{"formula": "NiRh", "sg": "C2", "xc": "r²SCAN", "shortest Ni–Rh distance [angstrom]": 2.54}
{"formula": "Zr₁₀Zn₃Bi₃", "sg": "P-62m", "xc": "r²SCAN", "minimum Zr–Zr interatomic distance [angstrom]": 2.73, "shortest Zr–Zn distance [angstrom]": 2.84, "shortest Zr–Bi distance [angstrom]": 2.91}
{"formula": "Ba₃Co₄Sn₁₆", "sg": "I4/mmm", "xc": "r²SCAN", "shortest Co–Sn distance [angstrom]": 2.59, "minimum Sn–Sn interatomic distance [angstrom]": 2.78, "shortest Ba–Sn distance [angstrom]": 3.72}
{"formula": "Ca₃Au₉Ga₂", "sg": "Pnnm", "xc": "r²SCAN", "shortest Au–Ga distance [angstrom]": 2.49, "minimum Au–Au interatomic distance [angstrom]": 2.77, "shortest Ca–Au distance [angstrom]": 3.10}
{"formula": "VRh4Ge2", "sg": "R-3m", "xc": "r²SCAN", "shortest Rh–Ge distance [angstrom]": 2.48, "shortest V–Rh distance [angstrom]": 2.53}
{"formula": "LaCrRuO₆", "sg": "P-1", "xc": "r²SCAN+U", "shortest Cr–O distance [angstrom]": 1.85, "shortest Ru–O distance [angstrom]": 1.92, "shortest La–O distance [angstrom]": 2.42}
{"formula": "YbMnF₇", "sg": "P2₁", "xc": "r²SCAN+U", "shortest Mn–F distance [angstrom]": 1.79, "shortest Yb–F distance [angstrom]": 2.11}
{"formula": "Eu₂IrH₆", "sg": "Fm-3m", "xc": "r²SCAN", "shortest Ir–H distance [angstrom]": 1.71, "shortest Eu–H distance [angstrom]": 2.66}
{"formula": "YCuTe₂", "sg": "P2/m", "xc": "r²SCAN+rVV10", "shortest Cu–Te distance [angstrom]": 2.58, "shortest Y–Te distance [angstrom]": 3.03}
{"formula": "GaTa₂F₁₁", "sg": "Ibam", "xc": "r²SCAN", "shortest Ta–F distance [angstrom]": 1.89, "shortest Ga–F distance [angstrom]": 2.58}
{"formula": "Sr₃TaP₄", "sg": "Pnma", "xc": "r²SCAN+rVV10", "shortest Ta–P distance [angstrom]": 2.32, "shortest Sr–P distance [angstrom]": 3.00}
{"formula": "SrLa2Co3O9", "sg": "P1", "xc": "r²SCAN+U", "shortest Co–O distance [angstrom]": 1.83, "shortest La–O distance [angstrom]": 2.48, "shortest Sr–O distance [angstrom]": 2.61}
{"formula": "C₂₀H₁₀ClN₅OS", "sg": "P-1", "xc": "r²SCAN+rVV10", "shortest C–Cl distance [angstrom]": 1.74}
{"formula": "Y₂Ir₃GaSi₄", "sg": "P-4m2", "xc": "r²SCAN", "shortest Ir–Si distance [angstrom]": 2.34, "shortest Ga–Si distance [angstrom]": 2.50, "shortest Y–Si distance [angstrom]": 3.10}
{"formula": "K₂PdSb₂", "sg": "Cmcm", "xc": "r²SCAN+rVV10", "shortest Pd–Sb distance [angstrom]": 2.66, "shortest K–Pd distance [angstrom]": 3.25, "shortest K–Sb distance [angstrom]": 3.49}
{"formula": "CsSrSmCl6", "sg": "P-31c", "xc": "r²SCAN+rVV10", "shortest Sm–Cl distance [angstrom]": 2.71, "shortest Sr–Cl distance [angstrom]": 2.88, "shortest Cs–Cl distance [angstrom]": 3.44}